Calculated properties

Within r2SCAN meta-GGA, tetragonal CsMg2Cd2As3 (P-4m2, No. 115) is found to have a bulk modulus of 30 GPa.
tetragonal Hf5TiRh4 (P4/mmm, No. 123) was studied in PET-OMat-S (machine-learned potential), where its bulk modulus equals 155 GPa.
Within HSE06 hybrid DFT, tetragonal Mg2La2Sb2O (I4/mmm, No. 139) is found to have a bulk modulus of 73 GPa.
tetragonal VAu5As (P4/mmm, No. 123) was studied in DFT (PBEsol) (remark: not the ground state), where its bulk modulus equals 132 GPa.
tetragonal BiSF (P4/nmm, No. 129) (in the YSF lattice) was studied in r2SCAN meta-GGA, where its bulk modulus equals 157 GPa.
Within PET-OMat-S (machine-learned potential), monoclinic CdScAlS2Te2 (C2, No. 5) is found to have a bulk modulus of 25 GPa.
tetragonal NbS (I41md, No. 109) was studied in MACE-MPA-0 (machine-learned potential), where its bulk modulus equals 282 GPa.
SrCuSn (P63/mmc) was studied in PET-OMAD-S (machine-learned potential), where its bulk modulus equals 42 GPa.
tetragonal Ag5Sn2 (P4/mmm, No. 123) was studied in DFT (PBEsol), where its bulk modulus equals 87 GPa.
Within PET-OMat-S (machine-learned potential), orthorhombic Ru5Ir (Amm2, No. 38) is found to have a bulk modulus of 308 GPa.
orthorhombic CaBr2 (Pnma, No. 62) was studied in CHGNet 0.3.0+D3(BJ) (machine-learned potential) (remark: doubtful: it relaxed to a cell whose proportions differ from the given one's by over 8%), where its bulk modulus equals 16 GPa.
rhombohedral PtCo2Ni2Si10 (R3m, No. 160) was studied in MACE-MPA-0 (machine-learned potential), where its bulk modulus equals 172 GPa.